| Formula | Case | Method | Remark | Minimum bond distance r_min(Ru–C) [angstrom] | max. Ru-C bond distance [angstrom] | Length of the Ru-N bond to the substrate [angstrom] | Length of the Ru-Si bond to the substrate [angstrom] | Height z (z = 0 at the top heavy atom of the adsorbate-free surface) [angstrom] |
|---|---|---|---|---|---|---|---|---|
| pristine β-Si3N4(0001) | Ru atom (bonded to 7 C, and to N and Si of the surface) of intact adsorbed RuCp2, 0.67 nm⁻² coverage | r²SCAN+rVV10 | the surface is metastable, as it has a lower form; partly dissociated, with a bond stretched by over 18% | 2.14 | 2.45 | 2.18 | 2.36 | 1.5 |